- NbS₂Br₂ [P-1]: DFT-HSE06 calculated minimum direct band gap 2.47 eV, calculated fundamental gap including spin–orbit effects 2.43 eV